With r2SCAN, we obtain for NbRh(110) surface (space group Pmma) (slab thickness = 6.5 Å) a calculated band gap of 0.00 eV. In experiments on bulk NbRh (phase not stated), the band gap is 0 eV (a metal, no gap).
With LDA, we obtain for FePd2Cu(100) surface (space group I4/mmm) (slab thickness = 9.7 Å) a calculated band gap of 0.00 eV.